DFT results

Task: estimate the r2SCAN+rVV10 result for a substrate-free film of 8 cation planes cut parallel to (100) from a halite-type MgO crystal (Fm-3m) (2×2 slab, 2 NH replacing as many O per surface per 35 Å² cell) (remark: not checked against measurements; sensitive to the arrangement of H; the k-mesh can miss a band edge).
Answer: IP (average of both sides) 4.28 eV, EA (average of both surfaces) 1.04 eV and calculated E_g (counting any surface states) 3.24 eV

Q: What does DD-PBE0 on HSE06 geometries give for H in an interstitial position complexed with a lattice vacancy in carbon (No. 227) (charge -2, spin 1/2, about Cs symmetry, nucleus: C with 3 C at 1.48 to 1.51 Å, with the most spin, mean of 2 alike)?
A: The carbon-13 contact hyperfine coupling is 184 MHz, the ¹³C anisotropic hyperfine parameter b (A∥ = a + 2b) is 40.7 MHz and the Voronoi atomic spin population ρ is 0.363 electrons.

Task: estimate the RPBE//r2SCAN+rVV10 result for the etch step (*C)3SiH + H2O(g) + H2O(g) → (*C)3Si(OH) + H2(g) + H2O(g) (H2O replacing H, with a second H2O as the proton's relay) on 4H-SiC(0001), with one H on each top Si atom (0.98 nm² cell) (remark: r2SCAN+rVV10 missed its lab check on barriers; on the hexagonally stacked one of this polytype's two terraces).
Answer: activation energy from the adsorbed state 1.85 eV, transition-state energy minus the sum of the isolated reactant energies 1.75 eV and reverse activation energy relative to the adsorbed products 2.42 eV

Q: What does B3LYP-D4/C-PCM give for the third transition state in the aqueous oxidation of the In-P bond of In(OH)2(H2O)-PH2 (a cluster model of InP) by H2O2 (3 further explicit waters, etchant at 1 mol/L, multistep oxidation; at this point: In-O forms)?
A: The In–P distance to the leaving group is 2.534 Å, the imaginary frequency (absolute value) is 65 1/cm, the internuclear distance of the nascent In–O bond is 3.051 Å and the ∠(incoming group···central atom–leaving group) is 86 °.

Q: What does r2SCAN+rVV10 give for thiophene adsorbed on amorphous Si2N2O with 1.7 NH2, 3.4 OH and 3.4 NH per nm² (intact molecule, surface coverage 0.85 nm^-2) (remark: one small patch, and a learned potential made the glass; the surface is metastable, as it has a lower form)?
A: The E_def,surf is 0.01 eV, the molecular deformation energy on adsorption is 0.00 eV, the interaction energy of the deformed adsorbate and surface is -0.53 eV and the nonlocal dispersion component of E_ads is -0.28 eV.

Task: estimate the r2SCAN result for the Frank partial of vacancy type in Ge (Fd-3m) (Burgers vector 1/3⟨111⟩, line along ⟨110⟩, fault plane (111), lowest core structure found, dipole array with cores 16 Å apart) (remark: not checked against measurements; the cell has little or no gap, so it may not be converged).
Answer: minimum bond angle in the dislocation core 75 ° and largest bond angle in the core 156 °

Task: estimate the r2SCAN result for an interstitial O2 molecule in a-InGaZnO of composition In:Ga:Zn = 5:1:6 (at a site beside a void where it rests at charge 0 as a triplet O2 molecule, with O bonded to In at 2.64 Å, and O bonded to Zn at 2.29 Å, Zn at 2.38 Å) (remark: a learned potential made the glass; not checked against measurements, and a related check on crystals missed; one site in one model; includes a lasting rearrangement of the glass).
Answer: correlation energy U -0.05 eV

Task: estimate the LDA result for polar orthorhombic (Pca21) Hf0.5Zr0.5O2 ((011) layer biaxially strained by -1%, one Hf16Zr16O64 quasirandom cell, no configurational averaging) (remark: not checked against measurements).
Answer: a-axis lattice constant 5.146 Å, b-axis lattice parameter 5.000 Å and lattice parameter c 5.010 Å